Calculated properties

Task: estimate the SevenNet-0 (machine-learned potential) result for Rb₂HfI₅Cl in #107.
Answer: maximum zone-centre vibrational frequency of the computational cell 290.9 cm-1

Q: What does PBEsol give for ordered Mg₀.₄Cd₀.₄Hg₀.₂Se in #5?
A: The maximum zone-centre vibrational frequency of the computational cell is 278.2 cm-1.